DFT results

tetragonal Rb₃PdH₅ (space group P4/mbm), Liᵢ, atomic chemical potentials pinned by the products of host decomposition / r2SCAN with HSE06 band edges (remark: further charges may be stable) / midgap formation energy: 0.15 eV
hexagonal BaGeTeO₆ (space group P6̄c2), Ni_Te / r2SCAN with HSE06 band edges (remark: further charges may be stable) / emission linewidth at 300 K for hole capture by the -2 charge state: 0.51 eV
orthorhombic MgTe₂O₅ (space group Pbcn), C_O, direct coordinates 0 0.44 0.25, Wyckoff symbol 4c / r2SCAN with HSE06 band edges (remark: further charges may be stable) / no. of unpaired e⁻ (charge +4): 0.00 / no. of unpaired e⁻ (charge +2): 0.00 / no. of unpaired e⁻ (charge -1): 1 / no. of unpaired e⁻ (charge -2): 0.00
monoclinic KGdGeS₄ (space group P2₁), (101̄) facet, Gd termination above S, from the bulk band edges / r2SCAN+rVV10 / E_vac − E_CBM: 2.8 eV
tetragonal LaFe₂P₂ (space group I4/mmm), (101) facet, P termination above Fe / r²SCAN / E_surf: 1.2 J/m2
orthorhombic BiInSe (space group Pnma) / r2SCAN+rVV10 / ΔE_f: -0.5 eV per atom
monoclinic Ti₃Se₄ (space group C2/m), dilute Cu impurity / r²SCAN (remark: it replaces Ti) / solution energy E_sol at solute saturation: 0.51 eV / volume change: -3.5 Å³ per solute atom
cubic ScCrF₆ (space group Fm3̄m), (111) facet, half a layer of Cr termination above 3 F, from the bulk band edges / r2SCAN+U / IP: 8.8 eV